bare (101̄0) surface of GaN, ordered monolayer of the amine C8H19N (R-NH2 → RNH2*, R = octyl), 3.04 molecules per nm², 1 per cell by optB88-vdW on rev-vdW-DF2 geometries (remark: this kind of calculation missed its lab check; such changes were mostly too negative; protons moved, so the layer isn't quite the equation's product) => coating-induced vacuum level shift without band bending -0.75 eV
bare monoclinic ZrO2(-111), ordered monolayer of the thiol C6HF5S (R-SH → RS* + H*, R = pentafluorophenyl, H* on a surface anion), 3.38 molecules per nm², 3 per cell by rev-vdW-DF2 (remark: this kind of calculation missed its lab check; such changes were mostly too negative) => coating-induced vacuum level shift without band bending 0.93 eV
bare Pt(111) substrate, ordered monolayer of the sulfonic acid C8H18O3S (R-SO3H → RSO3* + ½ H2, R = octyl), 3.75 molecules per nm², 1 per cell by rev-vdW-DF2 (remark: this kind of calculation missed its lab check; such changes were mostly too negative) => coating-induced work function change -0.26 eV
bare Al(111) substrate, ordered monolayer of the carboxylic acid C13H26O2 (R-COOH → RCOO* + ½ H2, R = dodecyl), 4.15 molecules per nm², 2 per cell by BEEF-vdW on rev-vdW-DF2 geometries (remark: this kind of calculation missed its lab check; such changes were mostly too negative; a thicker slab binds a little more weakly) => coating-induced work function change -1.50 eV